First-principles data

Q: What does Boltzmann equation in PET-MAD, on a structure that the potential relaxed and DFT didn't give for Ag2InGaO4 [C2/m] (temperature: 300)?
A: The share of the lattice thermal conductivity that is tunnelling between modes at 300 K by the Boltzmann equation in a learned potential is 2.00 %, the share of the heat-carrying phonons' scattering that is by four-phonon collisions at 300 K by the Boltzmann equation in a learned potential is 15.0 %, the free path beyond which half of the heat is carried at 300 K by the Boltzmann equation in a learned potential is 70.7 nm, the lattice thermal conductivity along a at 300 K by the Boltzmann equation in a learned potential is 18.96 W/(m K), the lattice thermal conductivity along b at 300 K by the Boltzmann equation in a learned potential is 9.42 W/(m K) and the lattice thermal conductivity along c at 300 K by the Boltzmann equation in a learned potential is 10.41 W/(m K).

Q: What does Boltzmann equation in PET-MAD, on a structure that the potential relaxed and DFT didn't give for MgSiN2 [Pna2_1] (temperature: 300)?
A: The share of the lattice thermal conductivity that is tunnelling between modes at 300 K by the Boltzmann equation in a learned potential is 0.66 %, the share of the heat-carrying phonons' scattering that is by four-phonon collisions at 300 K by the Boltzmann equation in a learned potential is 2.2 %, the free path beyond which half of the heat is carried at 300 K by the Boltzmann equation in a learned potential is 180.5 nm, the lattice thermal conductivity along a at 300 K by the Boltzmann equation in a learned potential is 47.61 W/(m K), the lattice thermal conductivity along b at 300 K by the Boltzmann equation in a learned potential is 51.24 W/(m K) and the lattice thermal conductivity along c at 300 K by the Boltzmann equation in a learned potential is 51.47 W/(m K).

Q: What does Boltzmann equation in PET-MAD, on a structure that the potential relaxed and DFT didn't give for ThHf2N4 [Pnma] (temperature: 300)?
A: The share of the lattice thermal conductivity that is tunnelling between modes at 300 K by the Boltzmann equation in a learned potential is 7.08 %, the share of the heat-carrying phonons' scattering that is by four-phonon collisions at 300 K by the Boltzmann equation in a learned potential is 4.6 %, the free path beyond which half of the heat is carried at 300 K by the Boltzmann equation in a learned potential is 20.2 nm, the lattice thermal conductivity along a at 300 K by the Boltzmann equation in a learned potential is 4.87 W/(m K), the lattice thermal conductivity along b at 300 K by the Boltzmann equation in a learned potential is 10.35 W/(m K) and the lattice thermal conductivity along c at 300 K by the Boltzmann equation in a learned potential is 4.66 W/(m K).

Task: estimate the Boltzmann equation in PET-MAD, on a structure that the potential relaxed and DFT didn't result for BaLuYO4 [Pnma] (temperature: 300).
Answer: share of the lattice thermal conductivity that is tunnelling between modes at 300 K by the Boltzmann equation in a learned potential 8.08 %, share of the heat-carrying phonons' scattering that is by four-phonon collisions at 300 K by the Boltzmann equation in a learned potential 4.0 %, free path beyond which half of the heat is carried at 300 K by the Boltzmann equation in a learned potential 24.7 nm, lattice thermal conductivity along a at 300 K by the Boltzmann equation in a learned potential 3.85 W/(m K), lattice thermal conductivity along b at 300 K by the Boltzmann equation in a learned potential 8.83 W/(m K) and lattice thermal conductivity along c at 300 K by the Boltzmann equation in a learned potential 3.37 W/(m K)

Q: What does Boltzmann equation in PET-MAD, on a structure that the potential relaxed and DFT didn't give for Zn2VN3 [Cmc21] (temperature: 300, grain: 20)?
A: The share of the lattice thermal conductivity that is tunnelling between modes at 300 K by the Boltzmann equation in a learned potential is 0.46 %, the share of the heat-carrying phonons' scattering that is by four-phonon collisions at 300 K by the Boltzmann equation in a learned potential is 5.9 %, the free path beyond which half of the heat is carried at 300 K by the Boltzmann equation in a learned potential is 234.0 nm, the lattice thermal conductivity along a at 300 K by the Boltzmann equation in a learned potential is 31.35 W/(m K), the lattice thermal conductivity along b at 300 K by the Boltzmann equation in a learned potential is 31.50 W/(m K) and the lattice thermal conductivity along c at 300 K by the Boltzmann equation in a learned potential is 32.22 W/(m K).

In the lab, Al0.5Ga0.5As (alloy, F-43m) shows a thermal conductivity of 11 W/(m K) (alloy).
Q: What does Boltzmann equation in PET-MAD, on a structure that the potential relaxed and DFT didn't give for GaAlAs2 [P-4m2] (temperature: 300)?
A: The share of the lattice thermal conductivity that is tunnelling between modes at 300 K by the Boltzmann equation in a learned potential is 0.00 %, the share of the heat-carrying phonons' scattering that is by four-phonon collisions at 300 K by the Boltzmann equation in a learned potential is 11.0 %, the free path beyond which half of the heat is carried at 300 K by the Boltzmann equation in a learned potential is 219.7 nm, the lattice thermal conductivity along a at 300 K by the Boltzmann equation in a learned potential is 41.53 W/(m K), the lattice thermal conductivity along b at 300 K by the Boltzmann equation in a learned potential is 41.53 W/(m K) and the lattice thermal conductivity along c at 300 K by the Boltzmann equation in a learned potential is 36.74 W/(m K).

Experimentally, Al2O3 (R-3c) has a thermal conductivity of 0.3 W/(cm K) (corundum, in the basal plane, 298 K) and a thermal conductivity of 0.4 W/(cm K) (sapphire, single crystal, along c, 300 K).
Task: estimate the Boltzmann equation in PET-MAD, on a structure that the potential relaxed and DFT didn't result for Al2O3 [R-3c] (temperature: 300).
Answer: share of the lattice thermal conductivity that is tunnelling between modes at 300 K by the Boltzmann equation in a learned potential 2.28 %, share of the heat-carrying phonons' scattering that is by four-phonon collisions at 300 K by the Boltzmann equation in a learned potential 4.1 %, free path beyond which half of the heat is carried at 300 K by the Boltzmann equation in a learned potential 39.2 nm, lattice thermal conductivity along a at 300 K by the Boltzmann equation in a learned potential 29.97 W/(m K), lattice thermal conductivity along b at 300 K by the Boltzmann equation in a learned potential 29.97 W/(m K) and lattice thermal conductivity along c at 300 K by the Boltzmann equation in a learned potential 33.78 W/(m K)

In the lab, Lu2O3 (cubic, Ia-3) shows a thermal conductivity of 12.5 W/(m K).
Task: estimate the Boltzmann equation in PET-MAD, on a structure that the potential relaxed and DFT didn't result for Lu2O3 [C2/m] (temperature: 300, grain: 20).
Answer: share of the lattice thermal conductivity that is tunnelling between modes at 300 K by the Boltzmann equation in a learned potential 10.75 %, share of the heat-carrying phonons' scattering that is by four-phonon collisions at 300 K by the Boltzmann equation in a learned potential 10.0 %, free path beyond which half of the heat is carried at 300 K by the Boltzmann equation in a learned potential 22.5 nm, lattice thermal conductivity along a at 300 K by the Boltzmann equation in a learned potential 3.97 W/(m K), lattice thermal conductivity along b at 300 K by the Boltzmann equation in a learned potential 4.84 W/(m K) and lattice thermal conductivity along c at 300 K by the Boltzmann equation in a learned potential 3.96 W/(m K)

Task: estimate the Boltzmann equation in PET-MAD, on a structure that the potential relaxed and DFT didn't result for La3ScO6 [Ia-3] (temperature: 300).
Answer: share of the lattice thermal conductivity that is tunnelling between modes at 300 K by the Boltzmann equation in a learned potential 17.97 %, share of the heat-carrying phonons' scattering that is by four-phonon collisions at 300 K by the Boltzmann equation in a learned potential 4.0 %, free path beyond which half of the heat is carried at 300 K by the Boltzmann equation in a learned potential 36.3 nm, lattice thermal conductivity along a at 300 K by the Boltzmann equation in a learned potential 3.08 W/(m K), lattice thermal conductivity along b at 300 K by the Boltzmann equation in a learned potential 3.08 W/(m K) and lattice thermal conductivity along c at 300 K by the Boltzmann equation in a learned potential 3.08 W/(m K)

Task: estimate the Boltzmann equation in PET-MAD, on a structure that the potential relaxed and DFT didn't result for ScInS3 [I41/amd] (temperature: 300).
Answer: share of the lattice thermal conductivity that is tunnelling between modes at 300 K by the Boltzmann equation in a learned potential 8.70 %, share of the heat-carrying phonons' scattering that is by four-phonon collisions at 300 K by the Boltzmann equation in a learned potential 7.1 %, free path beyond which half of the heat is carried at 300 K by the Boltzmann equation in a learned potential 119.3 nm, lattice thermal conductivity along a at 300 K by the Boltzmann equation in a learned potential 3.82 W/(m K), lattice thermal conductivity along b at 300 K by the Boltzmann equation in a learned potential 3.82 W/(m K) and lattice thermal conductivity along c at 300 K by the Boltzmann equation in a learned potential 3.50 W/(m K)

Q: What does Boltzmann equation in PET-MAD, on a structure that the potential relaxed and DFT didn't give for NaGeHAs2O8 [Pc] (temperature: 300)?
A: The share of the lattice thermal conductivity that is tunnelling between modes at 300 K by the Boltzmann equation in a learned potential is 21.00 %, the share of the heat-carrying phonons' scattering that is by four-phonon collisions at 300 K by the Boltzmann equation in a learned potential is 16.0 %, the free path beyond which half of the heat is carried at 300 K by the Boltzmann equation in a learned potential is 17.7 nm, the lattice thermal conductivity along a at 300 K by the Boltzmann equation in a learned potential is 3.81 W/(m K), the lattice thermal conductivity along b at 300 K by the Boltzmann equation in a learned potential is 2.06 W/(m K) and the lattice thermal conductivity along c at 300 K by the Boltzmann equation in a learned potential is 2.63 W/(m K).

Q: What does Boltzmann equation in PET-MAD, on a structure that the potential relaxed and DFT didn't give for wurtzite-derived Mg2SbN3 (temperature: 300)?
A: The share of the lattice thermal conductivity that is tunnelling between modes at 300 K by the Boltzmann equation in a learned potential is 0.41 %, the share of the heat-carrying phonons' scattering that is by four-phonon collisions at 300 K by the Boltzmann equation in a learned potential is 2.2 %, the free path beyond which half of the heat is carried at 300 K by the Boltzmann equation in a learned potential is 237.4 nm, the lattice thermal conductivity along a at 300 K by the Boltzmann equation in a learned potential is 36.39 W/(m K), the lattice thermal conductivity along b at 300 K by the Boltzmann equation in a learned potential is 42.55 W/(m K) and the lattice thermal conductivity along c at 300 K by the Boltzmann equation in a learned potential is 47.22 W/(m K).

Task: estimate the Boltzmann equation in PET-OMat, on a structure that the potential relaxed and DFT didn't result for Mg3Nb2O8 [C2/c] (temperature: 300).
Answer: share of the lattice thermal conductivity that is tunnelling between modes at 300 K by the Boltzmann equation in a learned potential 13.00 %, share of the heat-carrying phonons' scattering that is by four-phonon collisions at 300 K by the Boltzmann equation in a learned potential 4.0 %, free path beyond which half of the heat is carried at 300 K by the Boltzmann equation in a learned potential 16.9 nm, lattice thermal conductivity along a at 300 K by the Boltzmann equation in a learned potential 3.83 W/(m K), lattice thermal conductivity along b at 300 K by the Boltzmann equation in a learned potential 3.64 W/(m K) and lattice thermal conductivity along c at 300 K by the Boltzmann equation in a learned potential 6.03 W/(m K)

Experiment gives MgCO3 (R-3c) a thermal conductivity of 5.83 W/(m K) (magnesite, polycrystal, 298 K, average over crystal orientations).
Q: What does Boltzmann equation in PET-MAD, on a structure that the potential relaxed and DFT didn't give for magnesite (MgCO3) [R-3c] (temperature: 300)?
A: The share of the lattice thermal conductivity that is tunnelling between modes at 300 K by the Boltzmann equation in a learned potential is 2.18 %, the share of the heat-carrying phonons' scattering that is by four-phonon collisions at 300 K by the Boltzmann equation in a learned potential is 12.6 %, the free path beyond which half of the heat is carried at 300 K by the Boltzmann equation in a learned potential is 20.8 nm, the lattice thermal conductivity along a at 300 K by the Boltzmann equation in a learned potential is 17.05 W/(m K), the lattice thermal conductivity along b at 300 K by the Boltzmann equation in a learned potential is 17.05 W/(m K) and the lattice thermal conductivity along c at 300 K by the Boltzmann equation in a learned potential is 18.02 W/(m K).

Q: What does Boltzmann equation in PET-MAD, on a structure that the potential relaxed and DFT didn't give for MgSb2O6 [P42/mnm] (temperature: 300, grain: 100)?
A: The share of the lattice thermal conductivity that is tunnelling between modes at 300 K by the Boltzmann equation in a learned potential is 1.00 %, the share of the heat-carrying phonons' scattering that is by four-phonon collisions at 300 K by the Boltzmann equation in a learned potential is 3.0 %, the free path beyond which half of the heat is carried at 300 K by the Boltzmann equation in a learned potential is 93.7 nm, the lattice thermal conductivity along a at 300 K by the Boltzmann equation in a learned potential is 26.25 W/(m K), the lattice thermal conductivity along b at 300 K by the Boltzmann equation in a learned potential is 26.25 W/(m K) and the lattice thermal conductivity along c at 300 K by the Boltzmann equation in a learned potential is 30.02 W/(m K).

Task: estimate the Boltzmann equation in PET-OMAD, on a structure that the potential relaxed and DFT didn't result for Ag2InGaSe4 [I-4] (temperature: 300).
Answer: share of the lattice thermal conductivity that is tunnelling between modes at 300 K by the Boltzmann equation in a learned potential 11.36 %, share of the heat-carrying phonons' scattering that is by four-phonon collisions at 300 K by the Boltzmann equation in a learned potential 34.6 %, free path beyond which half of the heat is carried at 300 K by the Boltzmann equation in a learned potential 33.4 nm, lattice thermal conductivity along a at 300 K by the Boltzmann equation in a learned potential 0.98 W/(m K), lattice thermal conductivity along b at 300 K by the Boltzmann equation in a learned potential 0.98 W/(m K) and lattice thermal conductivity along c at 300 K by the Boltzmann equation in a learned potential 0.87 W/(m K)